Simulation summary

Task: estimate the transition-state theory on PBEsol with r2SCAN+rVV10's prefactor result for a single Cl adatom on the Cu(110) surface (remark: the same calculation in r2SCAN+rVV10 missed its lab check on barriers).
Answer: hopping rate per path in the easiest direction at 25 °C 1.2e+09 s⁻¹, hopping rate per path in the easiest direction at 100 °C 6e+09 s⁻¹, hopping rate per path in the easiest direction at 250 °C 3.7e+10 s⁻¹ and hopping rate per path in the easiest direction at 400 °C 1e+11 s⁻¹